First-principles data

orthorhombic Hf3MnN(110) in Cmcm (6.2 Å thick) was studied in DFT (PBEsol), where its magnetization M equals 0.24 Bohr magnetons per atom.
tetragonal FeCo2Pt in I-4m2 was studied in HISS, where its magnetization M equals 1.86 Bohr magnetons per atom.
monoclinic Ag2MnCr2S6 in C2/m was studied in DFT (LDA), where its magnetization M equals 0.82 Bohr magnetons per atom.
The (010) surface of CsCo3O6 in C2/m (8.4 Å film) was studied in DFT (r2SCAN), where its magnetization M equals 0.40 Bohr magnetons per atom.
The (10-11) surface of BaFe2H6 in P6/mmm (6.2 Å film) was studied in DFT (PBEsol), where its magnetization M equals 0.55 Bohr magnetons per atom.
orthorhombic GdYCuO4 in Cmcm was studied in DFT (r2SCAN), where its magnetization M equals 1.00 Bohr magnetons per atom.
Within DFT (r2SCAN), tetragonal RhNi4(101) in I4/m (9.0 Å thick) is found to have a magnetization M of 0.86 Bohr magnetons per atom.
The (101) surface of RbMnP in P4/nmm (14.5 Å film) was studied in DFT (LDA), where its magnetization M equals 0.66 Bohr magnetons per atom.
tetragonal MoFe2Pt3(110) in P4/mmm (3.8 Å thick) was studied in DFT (r2SCAN), where its magnetization M equals 1.26 Bohr magnetons per atom.
The (110) surface of Sr2Ru3O8 in C2/m (5.4 Å film) was studied in AM05, where its magnetization M equals 0.06 Bohr magnetons per atom.
The (110) surface of Ti4RuCoCu2 in P4mm (4.3 Å film) was studied in DFT (r2SCAN) (remark: doubtful), where its magnetization M equals 0.11 Bohr magnetons per atom.
hexagonal rubidium nickel tribromide(10-10) in P6_3/mmc (18.8 Å thick) was studied in DFT (r2SCAN) (remark: not the ground state), where its magnetization M equals 0.40 Bohr magnetons per atom.
Within DFT (PBEsol), double perovskite Sr2InReO6 is found to have a magnetization M of 0.20 Bohr magnetons per atom.
Within DFT (LDA), the (10-10) surface of RhCo in P-3m1 (9.0 Å film) is found to have a magnetization M of 0.85 Bohr magnetons per atom.
Within HSEsol, orthorhombic Cr2Se2ClI in Pmm2 is found to have a magnetization M of 1.00 Bohr magnetons per atom.
rhombohedral BaVF6(11-20) in R-3 (7.4 Å thick) was studied in TASK, where its magnetization M equals 0.12 Bohr magnetons per atom.
Within hybrid DFT (HSE06), a two-dimensional crystal of monoclinic CaMnCl4 in P2/m (1L) is found to have a magnetization M of 0.83 Bohr magnetons per atom.
tetragonal WCoNi2(100) in I4/mmm (5.2 Å thick) was studied in HSE03, where its magnetization M equals 0.42 Bohr magnetons per atom.
tetragonal MnAg3Se4(100) in I-42m (14.6 Å thick) was studied in DFT (PBEsol), where its magnetization M equals 0.26 Bohr magnetons per atom.
The (110) surface of Cr3Pd2 in I4/mmm (5.9 Å film) was studied in DFT (LDA) (remark: doubtful), where its magnetization M equals 0.63 Bohr magnetons per atom.
Within hybrid DFT (HSE06), rhombohedral Rb2MnHgCl6(10-10) in R-3 (8.4 Å thick) (remark: not the ground state) is found to have a magnetization M of 0.50 Bohr magnetons per atom.
tetragonal Co2Fe(101) in I4/mcm (8.6 Å thick) was studied in r2SCAN+rVV10, where its magnetization M equals 2.19 Bohr magnetons per atom.
A (110)-oriented film of CeAl (~9 Å thick, outermost Ce replaced by Y) was studied in DFT (r2SCAN), where its magnetization M equals 0.49 Bohr magnetons per atom.
The (101) surface of FeIn2Se4 in I-42m (5.1 Å film) was studied in DFT (PBEsol), where its magnetization M equals 0.57 Bohr magnetons per atom.